| Formula | Symmetry | Case | Method | Result |
|---|---|---|---|---|
| YMnFeGe2 | - | (100) film, about 8 Å thick, with Cu for the outermost Mn | PBEsol+DMFT | highest long-lived on-site d-electron moment in the paramagnetic (PM) phase 1.689 Bohr magnetons; maximum instantaneous local moment of a d shell 2.521 Bohr magnetons; mass enhancement factor 2.679 |
| Fe3GeSn | - | (10-11)-oriented film, about 8 Å thick, orientation given in the ordered crystal's axes, with osmium in place of the outermost iron | PBEsol+DMFT | highest long-lived on-site d-electron moment in the paramagnetic (PM) phase 1.535 Bohr magnetons; maximum instantaneous local moment of a d shell 2.201 Bohr magnetons; mass enhancement factor 3.207 |
| tetragonal FeIrSi2Y | I-4m2, no. 119 | (100) slab, 4.0 Å thick layer | PBEsol+DMFT | highest long-lived on-site d-electron moment in the paramagnetic (PM) phase 2.305 Bohr magnetons; maximum instantaneous local moment of a d shell 2.563 Bohr magnetons |
| cubic AlCo2Fe | Fm-3m, no. 225 | - | PBEsol+DMFT | highest long-lived on-site d-electron moment in the paramagnetic (PM) phase 2.542 Bohr magnetons; maximum instantaneous local moment of a d shell 2.760 Bohr magnetons |
| CrCo2 | Cmcm | (010) surface, 12.8 Å film | PBEsol+DMFT | highest long-lived on-site d-electron moment in the paramagnetic (PM) phase 0.712 Bohr magnetons; maximum instantaneous local moment of a d shell 2.275 Bohr magnetons; mass enhancement factor 1.739 |
| tetragonal MgMnSc2 | P4/mmm, no. 123 | neutral Sc-on-Mg antisite defect (Sc_{Mg}), 32-atom host supercell | PBEsol+DMFT | highest long-lived on-site d-electron moment in the paramagnetic (PM) phase 1.273 Bohr magnetons; maximum instantaneous local moment of a d shell 2.266 Bohr magnetons |
| tetragonal FeGa3 | P4_2/mnm, no. 136 | N at the Ga position (N_{Ga}) (3-fold site), substituted fraction x = 1/24 | PBEsol+DMFT | highest long-lived on-site d-electron moment in the paramagnetic (PM) phase 0.398 Bohr magnetons; maximum instantaneous local moment of a d shell 1.748 Bohr magnetons |
| monoclinic CoIr2 | C2/m, no. 12 | - | PBEsol+DMFT | highest long-lived on-site d-electron moment in the paramagnetic (PM) phase 0.605 Bohr magnetons; maximum instantaneous local moment of a d shell 1.595 Bohr magnetons |